initially bare Si(100), with buckled dimers (p(2×2)), then modified (added Br: 3.4 per nm²), recoil ejection of SiBr from the surface, kick along the outward normal to the group SiBr as a whole, which has 3 Si-Si bonds to the surface and whose Si lies 2.08 Å below the highest atom, 1.18 nm² cell at 0 K, one trajectory after a recoil of 17.28 eV
functional: r²SCAN molecular dynamics
rise of the SiBr (at 9.41 fs): 0.52 Å
rise of the SiBr (at 19.28 fs): 1.03 Å
rise of the SiBr (at 29.45 fs): 1.53 Å
rise of the SiBr (at 40.01 fs): 2.01 Å
rise of the SiBr (at 52.92 fs): 2.56 Å
rise of the SiBr (at 64.63 fs): 3.04 Å